* one Ir atom on free-standing monolayer 1T-PtS2 with two S vacancies, one in each face and as close as they can be: RPBE on r²SCAN+rVV10 geometries (remark: the same calculation in r2SCAN+rVV10 missed its lab check; the empty opening is metastable) energy relative to the free atom (at the transition state for passing through) -2.80 eV, energy relative to an adatom on the pristine sheet (at the transition state for passing through) 0.09 eV
* initially bare Cu(110), after adsorbing 16.7 S per nm², 0.72 nm² cell: r²SCAN+rVV10 (remark: a rebuilt layer, which a real surface needn't reach) mean Bader charge (added S bonded to 4 Cu) -0.70 e, mean S-Cu bond length (added S bonded to 4 Cu) 2.240 Å
* the reaction Al(CH3)BrCl* → Al(CH3)Cl* + Br* on Al-terminated Al3Ta(110): RPBE//rev-vdW-DF2 (remark: this method puts whole depositions too far uphill) reaction energy (each species adsorbed separately) 0.29 eV
* bare amorphous Al2O3, surface Al atom (bonded to 3 O, and to Cl of the adsorbate; 0.2 Å below the adsorbate-free surface's top heavy atom) beside intact adsorbed AlMe2Cl, coverage 0.90 per nm²: r²SCAN ΔSCF on r²SCAN+rVV10 geometries (remark: its lab check passed, but had no case like this; one small patch, and a learned potential made the glass; its calibration, in a metal, may not carry over; at best metastable, as a reacted form is lower) core-level Al 2p3/2 binding energy (from the vacuum level of the adsorbate-free surface, calibrated to one measured line) 80.04 eV